Compound; Space group; Theory; Computed band gap [eV]
Al3 In2 N8 Y3; Pm; DFT-PBE; 0.9